{"compound": "triclinic Zr₃Y₄O₁₂", "space_group": "P-1", "method": "r2SCAN", "depth of the self-trapped electron's level [eV]": 1.52, "electron self-trapping energy [eV]": 0.49, "depth of the level of an electron self-trapped on Zr [eV]": 1.52}
{"compound": "orthorhombic V₂BaO₆", "space_group": "C222", "method": "r2SCAN", "depth of the self-trapped electron's level [eV]": 1.60, "electron self-trapping energy [eV]": 0.63}